α-O (C2/m) (initial structure: C2/c) was studied in BEEF-vdW, where its largest spin moment on one atom equals 0.820 μB and its energy relative to the C2/m structure equals -0.18 meV/atom.
Within HISS, FeGaMnNb (P-43m) (with the lattice vectors of VMnFeGa) (remark: doubtful: the cells may be in different spin or electronic states, so their differences needn't come from the stated change) is found to have a largest spin moment on one atom of 3.695 μB.
Within DFT (r2SCAN), F6IrNa2 (P-31m) is found to have a largest spin moment on one atom of 0.605 μB.
CsNdO2 (R-3m) was studied in DFT-PBEsol, where its largest spin moment on one atom equals 2.835 μB.
Cd3MnTe4 (R3m) (spins antiparallel between neighbouring (10-10) planes) was studied in DFT (r2SCAN), where its largest spin moment on one atom equals 4.389 μB and its energy relative to the ferromagnetic start equals -40.77 meV per Mn atom.
Within DFT (r2SCAN), AgCoO6Y2 (R-3) (remark: doubtful) is found to have a largest spin moment on one atom of 0.664 μB.
Br2Cl4K2Mn (I4/mmm) was studied in DFT (LDA), where its largest spin moment on one atom equals 2.781 μB, its magnetocrystalline anisotropy (positive for an easy axis) equals -0.050 meV/atom, its magnetocrystalline anisotropy per volume (positive for an easy axis) equals -0.306 MJ/m³ and its orbital moment of the most magnetic element equals 0.000 μB.
Within HISS, H3Pu (P63/mmc) is found to have a largest spin moment on one atom of 4.097 μB.
Within optB86b-vdW, C10H12Br2CuN4O2 (P-1) (under an applied pressure of 1 GPa) is found to have a largest spin moment on one atom of 0.461 μB.
Within hybrid DFT (HSE06), FeIr2Zn (R-3m) (moments at tetrahedral angles) is found to have a largest spin moment on one atom of 3.435 μB.
Within HSE12, BrCs2F6Fe (I4/mmm) (-1.2% uniaxial deformation along [110]) is found to have a largest spin moment on one atom of 4.361 μB.
BiCo3Na4O8 (R-3m) was studied in PBE+U, where its largest spin moment on one atom equals 2.560 μB.